Simulation summary

We ran PET-MAD-S 1.6 (machine-learned potential) on hexagonal AlAuHf in P63/mmc and found that its softest optical mode frequency at q = 0 (negative if unstable) is -67.23 cm-1.